PBEsol on HSE06 geometries gives a complex of vanadium incorporated on the silicon sublattice and the fluorine interstitial in 4H-silicon carbide (4H polytype, charge -2, spin 1, on the hexagonal site of Si, about Cs symmetry, nucleus: Si with 1 F at 1.86 Å and 4 C at 1.88 to 1.95 Å, 3.08 Å from the atom with the most spin, mean of 2 alike) a site spin magnetisation (Voronoi-cell integration) of 0.014 electrons.

r2SCAN gives W on Ru's site in Ru2Al3 in I4/mmm (remark: not checked against measurements) a W impurity formation energy, referenced to bulk W and bulk Ru of 2.52 eV.

r²SCAN+rVV10 predicts that the band of the bend of OH bonded to Ru and Si (one mode per cell) at the reacting site before the step O-Ru(C5H5)* + HCOOH → O-Ru(O2CH)* + CpH (earlier: RuCp2 binds at O-H and loses Cp as CpH) on (101) surface of α-cristobalite SiO2 with 4.9 Q³ silanols/nm² (in-plane cell area of 1.6 nm²) has a fraction of the band's vibrational character from the assigned motion of 70 %.

binary-encounter-Bethe (BEB) theory on G0W0 levels//ωB97X-D3(BJ) predicts that gaseous FeCpEt(CO)2 (name: dicarbonyl(cyclopentadienyl)(ethyl)iron) (remark: not checked against measurements) has a kiz (Maxwellian, Te = 2 eV) of 8.9e-16 m³/s, a kiz (Maxwellian, Te = 3 eV) of 6e-15 m³/s, a kiz (Maxwellian, Te = 5 eV) of 3.6e-14 m³/s and a kiz (Maxwellian, Te = 10 eV) of 1.8e-13 m³/s.

ωB97M-V/SMD//B3LYP-D4 predicts that the aqueous cleavage of the Ta-O bond of TaO(OH)2-OTaO(OH)2 (a cluster model of Ta2O5) by acid hydrolysis with H3O⁺ (4 further explicit waters, etchant at 1 mol/L, hydrolysis) (remark: this method missed its lab check; the metal has fewer neighbors than in many solids, so may react far more easily than its film; the metal may hold too few waters; ωB97M-V's barriers on metals are below measured ones; forms with a further bridge, which can be much lower, were left out) has a contribution of implicit solvation to the free energy of activation at 25 °C of -39.3 kJ mol⁻¹, a zero-point vibrational energy (ZPVE) contribution to the Gibbs energy of activation at 25 °C of -1.6 kJ mol⁻¹, a thermal correction to ΔH‡ at 25 °C (ZPE not included) of -1.6 kJ mol⁻¹ and an entropic component of the activation free energy (−TΔS, 25 °C) of 2.6 kJ mol⁻¹.

G0W0@ωB97X-D3(BJ)//ωB97X-D3(BJ) gives gaseous Se(tBu)Cl (name: (tert-butyl)chloroselenium) an ionisation energy of occupied level 7, counted from the highest, degenerate levels grouped of 13.6 eV, an ionisation energy of occupied level 8, counted from the highest, degenerate levels grouped of 14.3 eV, an ionisation energy of occupied level 9, counted from the highest, degenerate levels grouped of 15.6 eV, an ionisation energy of occupied level 10, counted from the highest, degenerate levels grouped of 16.0 eV and an ionisation energy of occupied level 11, counted from the highest, degenerate levels grouped of 18.2 eV.

r²SCAN with HSE06 band edges gives calcium incorporated on the titanium sublattice in tetragonal barium titanium oxide in P4mm, no. 99 (remark: the perfect host is probably unstable at 0 K; a further charge may be stable) a highest stable charge state of 0.00 e and a lowest charge state that is stable of -2 e.

rev-vdW-DF2 gives NH2 adsorbed on Ru(0001) precovered with 5.9 CH3 per nm² (1.02 nm² cell) a shortest N–Ru bond length between adsorbate and surface of 2.13 Å and an intramolecular N–H bond length of the adsorbed species of 1.02 Å.